Simulation summary

Compound & Space group & Case & Method & Remark & Result \\
\hline
NiSi & Pnma & free-standing 1.11 nm thick (001) film, 16 atomic layers, both faces Si-terminated and cut 0.59 Å above the next Ni layer, 300 K, current along [100] & r2SCAN meta-GGA & not checked against measurements & width-normalised ballistic conductance for a chemical potential shift of -0.2 eV 6.59 G₀/nm; width-normalised ballistic conductance for a chemical potential shift of -0.1 eV 6.27 G₀/nm; width-normalised ballistic conductance for a chemical potential shift of +0.1 eV 6.47 G₀/nm; width-normalised ballistic conductance for a chemical potential shift of +0.2 eV 7.14 G₀/nm \\
NbAs & I41md & free-standing (001) slab, 1.18 nm thick,, 8 atomic planes, different top and bottom terminations (top: Nb), ordered array of 8.3 Cl adatoms per nm² on the upper surface, at 300 K, current flow in the poorer-conducting in-plane ⟨100⟩ direction & RPBE on rescaled r²SCAN geometries & not checked against measurements & ballistic Landauer conductance per width 3.54 G₀/nm; area-normalized ballistic conductance 0.231 ×10¹⁵ S/m²; ballistic conductance per unit area normalised by its bulk value 4.32; conductivity ratio σ/σ_bulk assuming equal, constant relaxation times 2.74; ballistic conductance relative to the clean film along the same crystal direction 0.835 \\
PtAl & P213 & free-standing (100) slab, 0.98 nm thick,, 8 atomic layers, both surfaces Al/Pt-terminated and cut 0.92 Å above the next Al/Pt plane, T = 300 K, transport along the lower-conductivity in-plane <100> direction & PBEsol on rescaled r²SCAN geometries & not checked against measurements & width-normalised ballistic conductance for a chemical potential shift of -0.2 eV 4.75 G₀/nm; width-normalised ballistic conductance for a chemical potential shift of -0.1 eV 5.23 G₀/nm; width-normalised ballistic conductance for a chemical potential shift of +0.1 eV 5.42 G₀/nm; width-normalised ballistic conductance for a chemical potential shift of +0.2 eV 5.10 G₀/nm \\
Ru2Si & Pnma & free-standing (100) slab, 0.44 nm thick,, 10 atomic layers thick, terminated on each side by Ru 0.18 Å above the next Si plane before relaxation, current in the [010] direction at 300 K & PBEsol on rescaled r²SCAN geometries & not checked against measurements; functionals differ widely on its moments & width-normalised ballistic conductance for a chemical potential shift of -0.2 eV 5.66 G₀/nm; width-normalised ballistic conductance for a chemical potential shift of -0.1 eV 5.29 G₀/nm; width-normalised ballistic conductance for a chemical potential shift of +0.1 eV 4.44 G₀/nm; width-normalised ballistic conductance for a chemical potential shift of +0.2 eV 3.56 G₀/nm \\